Calculated properties

| formula | system | theory | remark | reaction energy (from the separated reactants to the adsorbed products) [eV] |
|---|---|---|---|---|
| amorphous HfO2 with 6.7 OH/nm² | reaction Hf(NMe2)4 → HfC8H24N4(H)* (in which the surface's O-H bond parts, with what it took from the surface in brackets; Hf(NMe2)4 = tetrakis(dimethylamido)hafnium) at a full inhibitor layer of phenylphosphonic acid (bound by PhPO3H2 + OH* → PC6H5O3* + H* + H2O; 3.3 per nm²), less one molecule per cell,, cell footprint 1.19 nm² | r²SCAN+rVV10 | not checked against measurements; one patch of a glass that a learned potential made | -1.25 |